{"compound": "diamond cubic Si", "space_group": "Fd-3m", "system": "Ga on Si's site next to interstitial Co, charge 0, spin 1, about C3v symmetry, nucleus: Co with 1 Ga at 2.43 Å and 9 Si at 2.45 to 2.76 Å, part of the defect and with the most spin", "method": "DFT-HSE06", "remark": "transition-metal guests' couplings missed their lab check; the orbital term is left out, and may be large", "principal ⁵⁹Co hyperfine value (smallest in size) [MHz]": -111, "principal ⁵⁹Co hyperfine value (middle in size) [MHz]": -137, "principal ⁵⁹Co hyperfine value (largest in size) [MHz]": -137, "core-polarization part of the isotropic ⁵⁹Co hyperfine coupling [MHz]": -229}